crystal	method	E$_{TS}$ − E$_{IS}$, with the adsorbed reactant as initial state [eV]
CNH$_{2}$* → CNH* + H* on the Al-terminated NiAl(100) surface	RPBE//rev-vdW-DF2	1.01